Calculated properties

DD-PBE0 on HSE06 geometries gives the N_O-Ca_Hf complex in monoclinic hafnium(IV) oxide (charge 0, spin 1/2, on the O site with 3 Hf at a mean 2.08 Å, about C1 symmetry, nucleus: O with 4 Hf at 2.15 to 2.27 Å, 3.6 Å from the atom with the most spin) an isotropic ¹⁷O hyperfine coupling a of -2.73 MHz, an axial ¹⁷O hyperfine coupling b (A∥ = a + 2b) of -0.93 MHz, a quadrupole coupling eQVzz/h of ¹⁷O of -0.84 MHz and a net spin on the atom (in its Voronoi cell) of 0.005 electrons. r²SCAN on HSE06 geometries predicts that the Mg_Al-Ga_Al complex in α-aluminum(III) oxide (charge +1, spin 1, about C1 symmetry, nucleus: O with 4 Al at 1.88 to 2.05 Å, 7.2 Å from the atom with the most spin) (remark: in a test radical the isotropic part was over 25% off the all-electron value) has an isotropic ¹⁷O hyperfine coupling a of -14.7 MHz and an axial ¹⁷O hyperfine coupling b (A∥ = a + 2b) of -16.1 MHz.